DFT results

[r2SCAN+rVV10] CdInAsS [R3m], elements: As and In: energy cost of the most favourable interchange of one arsenic atom and one indium atom = 3.41 eV